Mn3Pd4Ag [Pmmm] by r2SCAN -> elastic stiffness C44 67.1 GPa, elastic stiffness C55 94.2 GPa, elastic stiffness C66 95.2 GPa
FeAuF6 [R-3] by r2SCAN+U -> elastic stiffness C11 47.7 GPa, elastic stiffness C12 -5.0 GPa, elastic stiffness C13 25.9 GPa, elastic stiffness C33 72.1 GPa, elastic stiffness C44 43.5 GPa, elastic stiffness C14 -21.3 GPa
CoNiSi [Pnma] by r2SCAN -> elastic stiffness C44 108 GPa, elastic stiffness C55 80.8 GPa, elastic stiffness C66 113 GPa
UAsS [P4/nmm] by r2SCAN -> elastic stiffness C11 163 GPa, elastic stiffness C12 70.7 GPa, elastic stiffness C13 40.4 GPa, elastic stiffness C33 151 GPa, elastic stiffness C44 55.4 GPa, elastic stiffness C66 79.1 GPa
Y8PtCu2 [C2/m] by r2SCAN -> elastic stiffness C44 32.6 GPa, elastic stiffness C55 7.1 GPa, elastic stiffness C66 37.0 GPa, elastic stiffness C15 -1.5 GPa, elastic stiffness C25 0.1 GPa, elastic stiffness C35 -7.7 GPa
CsMoBr6 [C2/c] by r2SCAN+U+rVV10 -> elastic stiffness C44 7.1 GPa, elastic stiffness C55 8.8 GPa, elastic stiffness C66 7.7 GPa, elastic stiffness C15 -1.6 GPa, elastic stiffness C25 1.7 GPa, elastic stiffness C35 0.5 GPa
Sc2MnFeGe2 [Ibam] by r2SCAN -> elastic stiffness C44 66.8 GPa, elastic stiffness C55 44.1 GPa, elastic stiffness C66 66.8 GPa
Ba3Pt2Sn4 [C2/m] by r2SCAN -> elastic stiffness C11 57.2 GPa, elastic stiffness C12 45.9 GPa, elastic stiffness C13 33.3 GPa, elastic stiffness C22 82.8 GPa, elastic stiffness C23 38.4 GPa, elastic stiffness C33 71.6 GPa
ZnSn2As3 [Cc] by r2SCAN+rVV10 (remark: elastically unstable) -> elastic stiffness C11 73.7 GPa, elastic stiffness C12 30.7 GPa, elastic stiffness C13 35.2 GPa, elastic stiffness C22 76.1 GPa, elastic stiffness C23 40.1 GPa, elastic stiffness C33 97.4 GPa
Sr2SnMoO6 [P21/c] by r2SCAN -> elastic stiffness C44 64.0 GPa, elastic stiffness C55 66.2 GPa, elastic stiffness C66 80.9 GPa, elastic stiffness C15 -10.4 GPa, elastic stiffness C25 -3.3 GPa, elastic stiffness C35 4.1 GPa
K3Ge(OH)S3·H2O [P-1] by r2SCAN -> elastic stiffness C44 11.8 GPa, elastic stiffness C55 8.7 GPa, elastic stiffness C66 12.4 GPa, elastic stiffness C14 -3.2 GPa, elastic stiffness C15 0.3 GPa, elastic stiffness C16 3.6 GPa
Ca3YTe4 [Cmmm] by r2SCAN+rVV10 -> elastic stiffness C44 20.8 GPa, elastic stiffness C55 51.6 GPa, elastic stiffness C66 21.0 GPa